First-principles data

* amorphous Ga2O3, O atom (bonded to 3 Ga; 3.23 Å from the defect) at an O vacancy with one H 3.0 Å away (charge -1; as H on metal; the missing O was bonded to 3 Ga; the metals nearest to the vacant site are Ga at 1.0 Å, Ga at 1.8 Å, Ga at 2.5 Å, Ga at 3.0 Å and Ga at 3.2 Å): LAK on r2SCAN geometries (remark: such values missed their lab check; a learned potential made the glass; metals trap two of the electrons; includes a lasting rearrangement of the glass; the sign means little, as η is near 1) ¹⁷O quadrupolar coupling constant C_Q 4.06 MHz
* silicon carbodiimide nitride (Si2CN4) (space group #41), Ir substitutional on C (IrC): r2SCAN with HSE06 band edges (remark: spin-orbit coupling matters here, and is left out; less sure for a partly filled d or f shell; the host's gap may be too narrow) ε(+1/0) − Ev 1.69 eV, Ec − ε(+1/0) 4.08 eV, ε(0/-1) − Ev 2.56 eV, Ec − ε(0/-1) 3.21 eV, ε(-1/-2) − Ev 4.10 eV, Ec − ε(-1/-2) 1.67 eV
* an extra O atom in amorphous Ti38B25N37, in one cell, at the highest saddle of the easiest endless path, with nearby atoms B 1.49, B 1.69, B 1.73, Ti 2.04, Ti 2.61 Å away, without zero-point energy: DFT (r2SCAN) (remark: not checked against measurements; a site's energy may be too low, if the glass itself settled; a most stable site has a host atom moved to another place, and a lower one may have been missed; for H in metallic glasses such barriers are mostly above the measured ones; a learned potential made the glass) Ea for diffusion 3.45 eV
* wurtzite AlN (space group P63mc), Ga on Al's site next to a vacancy of Al, charge 0, spin 3/2, about Cs symmetry, nucleus: N with 2 Al at 1.86 Å and 1 Ga at 1.92 Å, 3.44 Å from the atom with the most spin: DD-PBE0 on HSE06 geometries a_iso(¹⁴N) 11.5 MHz, nitrogen-14 anisotropic hyperfine parameter (A∥ − a)/2 10.7 MHz, ¹⁴N quadrupole coupling constant e²qQ/h 4.19 MHz, ∫(ρ↑ − ρ↓) dV over the atom's Voronoi cell 0.695 electrons
* diffusion of the pair of substitutional P and a vacancy on Si sites along the (110) twin boundary in MnP-type NiSi: DFT (r2SCAN) (remark: not checked against measurements) diffusion barrier along [001] 1.86 eV, diffusion barrier along [1-10] 1.86 eV, excess migration barrier over bulk for the easiest direction 0.38 eV, migration barrier in the easiest direction minus the bulk's, plus the segregation energy -0.35 eV
* Mg at the Σ5 (310)[001] symmetric tilt grain boundary in fcc Ir, substituting for Ir, 1.07 solute atoms per nm²: DFT (r2SCAN) shortest Mg–Ir interatomic distance 2.75 Å, q_Bader(Mg solute) 1.66 e, change in grain boundary normal expansion with respect to the clean boundary 0.01 Å
* aqueous complexation reaction [TiO(C2H4O2)(H2O)4]2+ + C2H4O2 = [TiO(C2H4O2)2(H2O)3]2+ + H2O, ligand, in any protonation state: acetate: DLPNO-CCSD(T)/CBS//B3LYP-D4 plus ωB97M-V/SMD solvation with no outer waters (remark: not checked against measurements, and ωB97M-V/SMD's mean absolute error on binding constants is 9.3 log units) decadic logarithm of Keq at 25 °C -4.3
* Hf on W's site in amorphous W4N, mean over sites: DFT (r2SCAN) (remark: not checked against measurements; a learned potential made the glass; only 2 sites gave a value; sites were chosen for an easy hop of the host's atom) vacancy binding energy, Eb, with a neighbouring W vacancy (positive if attractive) 0.49 eV, vacancy-mechanism activation energy referenced to W self-diffusion, ΔEm − Eb with Eb positive for attraction -1.42 eV